Computed values

| crystal | space group | case | functional | remark | result |
|---|---|---|---|---|---|
| Mo2C | Pbcn | Ir substituting for Mo | RPBE on r2SCAN geometries | not checked against measurements | dissolution energy of Ir with elemental bulk Ir and Mo as reference states 1.19 eV |
| an extra Ge atom in amorphous La2O3 | - | charge +4, Fermi level at mid-gap, mean over cells' lowest sites | r2SCAN+rVV10 on r2SCAN geometries | not checked against measurements; a learned potential made the glass; the glass settled further in some cells | solution energy relative to bulk Ge -0.40 eV; solution energy referenced to the isolated Ge atom -4.46 eV |